First-principles data

When TiLuNO₂ (I2₁2₁2₁) is calculated with r2SCAN+rVV10, the calculated electronic band gap is 1.69 eV.
We ran DFT (PBEsol) on KScTe₂ (P3̄m1) (in the ScAgTe₂ lattice) (remark: without LO-TO splitting) and found that its highest Γ-point phonon frequency is 288 cm^-1.
We ran DFT-LDA on copper chromium diselenide (R3m) (at a pressure of 5 GPa) and found that its total magnetic moment per atom is 0.75 μB per atom.
When PbSi₄C₃Ge₂ (Cm) is calculated with DFT-LDA, the density of electronic states g(E) within roughly 0.2 eV on either side of the Fermi level is 0.108 states/eV per atom.
When W2GeP (P4mm) is calculated with PET-OMAD-S (machine-learned potential), the ΔEf is -0.16 eV atom⁻¹.
We ran DFT (PBEsol) on HgCdSeTe (Pm) (+1.6% uniaxial deformation along [001]) and found that its lowest zone-center optical phonon frequency (negative if imaginary) is 22.04 cm^-1.
We ran DFT (PBEsol) on Rb2TlPO4 (I-42m) (remark: without LO-TO splitting) and found that its highest Γ-point phonon frequency is 951 cm^-1.
We ran MACE-MPA-0 (machine-learned potential) on BaSc2S2Se2 (Cccm) (remark: without LO-TO splitting) and found that its highest Γ-point phonon frequency is 371 cm^-1.
When AgW₅ (Cmmm) ((001) plane strained biaxially by +1%) is calculated with r2SCAN+D3(BJ)+SOC, the density of electronic states g(E) within roughly 0.2 eV on either side of the Fermi level is 0.709 states/eV per atom, the total energy per atom referenced to zero strain is 4.736 meV per atom and the average in-plane stress (tensile positive) is 4.495 GPa.
We ran DFT-LDA on Sc₂CH₂ (P3̄m1) and found that its density of electronic states g(E) within roughly 0.2 eV on either side of the Fermi level is 0.148 states/eV per atom, its Voigt–Reuss–Hill shear modulus is 94.56 GPa, its Hill-averaged Young's modulus is 231.3 GPa, its second-order elastic constant C11 is 284.9 GPa, its second-order elastic constant C12 is 76.50 GPa and its second-order elastic constant C13 is 73.23 GPa.
When LaNiAl3 (I4mm) is calculated with DFT (PBEsol), the volume per atom is 18.9 Å³ per atom.
We ran SCAN+rVV10 on TiP-type molybdenum monocarbide (at a pressure of 12 GPa) and found that its volume per atom is 10.0 Å³ per atom.
When BiScS3 (P21/m) is calculated with DFT (PBEsol), the ΔEf is -1.17 eV atom⁻¹.
We ran r2SCAN meta-GGA on NiFe₂Mn₂ (I4mm) (+1% uniaxial deformation along [001]) and found that its average strain perpendicular to the loading direction is -0.628 %.
When Tl₃La₃Se₂STe₃ (Cm) is calculated with DFT (PBEsol) (remark: doubtful), the effective mass of electrons is 1.08 m_e.
When Pt4S3Se5 (P3m1) (+1% biaxial strain in the (0001) plane) is calculated with r2SCAN+D3(BJ), the volume per atom is 20.0 Å³ per atom.
We ran DFT (PBEsol) on Pb₆LaCa (Fm3̄m) and found that its bulk modulus B is 49 GPa.
When Ga₄Ni₃CoGe₄ (I4̄2m) (-2.4% uniaxial deformation along [110]) is calculated with HSE06 hybrid DFT, the calculated electronic band gap is 0.00 eV.
When La₂SrS₂F₄ (I4/mmm) ((001) plane strained biaxially by +0.5%) is calculated with evGW@r2SCAN, the calculated smallest valence-to-conduction band gap at the same k-point is 4.463 eV.
When ordered Al₀.₂₅In₀.₇₅Te (Pm3̄m) is calculated with PBEsol+D3(BJ), the ΔEf is -0.24 eV atom⁻¹.
When Be₃Hg₃Se₄Te₂ (P3m1) is calculated with r2SCAN meta-GGA, the volume per atom is 24.8 Å³ per atom.
We ran r2SCAN+rVV10 on Mg2Hg2ZnS5 (R3m) (-2.25% biaxial strain in the (11-20) plane) and found that its volume per atom is 22.6 Å³ per atom.
When WIrO₄ (I4₁md) is calculated with HSE12s, the total magnetic moment per atom is 0.17 μB per atom.
We ran r2SCAN meta-GGA on PtTiSi (F4̄3m) ((110) plane strained biaxially by +3%) and found that its total energy per atom referenced to zero strain is 27.43 meV per atom and its average in-plane stress (tensile positive) is 8.447 GPa.